Calculated properties

Bi3AsSe3 (P21/m), (010) surface, 4.2 Å film by HSE06 -> ionization potential 5.5 eV
Rb5Cl4I (C2/m), (110) surface plane, slab thickness = 13.4 Å by mTASK -> ionization potential 5.6 eV
Rb2TiCl4Br2 (I4/mmm), (101) surface plane, slab thickness = 11.7 Å by r2SCAN -> ionization potential 6.7 eV
Mn2GeI6 (P-31m), nanosheet, thickness of 2 layers by LDA+U (remark: not the ground state) -> ionization potential 6.0 eV
Th2S2SeH2 (R-3m), nanosheet, thickness of 3 layers by HSEsol -> ionization potential 7.8 eV
TlCdInBr6, (11-20)-cut slab, about 10 Å thick, with iodine in place of the outermost bromine by HISS+SOC -> ionization potential 7.2 eV
Mg2ZnN2 (C2/m), (100) surface plane, slab thickness = 18.5 Å by HSE06 -> ionization potential 5.0 eV
Ga2SiSe (I-42d), (110) surface plane, slab thickness = 6.0 Å by HISS -> ionization potential 5.6 eV
MgZn5O6 (C2/m), (100) surface plane, slab thickness = 12.8 Å by HSE06 -> ionization potential 5.9 eV
Al2B4N5P (R3), nanosheet, thickness of 2 layers by LDA (remark: doubtful) -> ionization potential 5.7 eV
AgCrO3F (C2/m), nanosheet, layer count 1 by HSE06+D3 -> ionization potential 8.3 eV
Al2S2Se (C2/m), nanosheet, layer count 1 by r²SCAN+D4 (remark: doubtful) -> ionization potential 6.1 eV
Bi4Sb2Se4Te5 (Cm), nanosheet, thickness of 2 layers by r²SCAN+rVV10 (remark: doubtful) -> ionization potential 5.2 eV
Be2Zn3SSe4 (I-4m2), (100) surface plane, slab thickness = 7.6 Å by r²SCAN+rVV10 -> ionization potential 5.9 eV
Gd2O3, (11-20)-cut slab, about 7 Å thick, with lanthanum in place of the outermost gadolinium by PBEsol -> ionization potential 3.6 eV
PbClI (P3m1), nanosheet, layer count 1 by rev-vdW-DF2 (remark: doubtful) -> ionization potential 6.9 eV
Cs3K2AuAs2 (R-3m), (11-20) surface plane, slab thickness = 6.0 Å by HISS -> ionization potential 1.3 eV
Cs2LiCrBr6 (P-3m1), (11-20) surface plane, slab thickness = 11.2 Å by HSE06 -> ionization potential 6.8 eV
AuAsTe (C2/m), (001) surface plane, slab thickness = 6.6 Å by r2SCAN -> ionization potential 4.8 eV
K4ZnSb2 (R-3m), (11-20) surface plane, slab thickness = 14.8 Å by PBEsol -> ionization potential 3.1 eV
Te2Se (R3m), nanosheet, thickness of 2 layers by r²SCAN+D3(BJ) (remark: doubtful) -> ionization potential 5.8 eV
Mo2SeS3, nanosheet by WC (remark: doubtful) -> ionization potential 5.9 eV
Rb2NiCl5 (I4mm), (100) surface, 7.0 Å film by r2SCAN -> ionization potential 6.8 eV
CdSbO2F (P2_1/m), nanosheet, layer count 1 by r²SCAN+D4 -> ionization potential 6.4 eV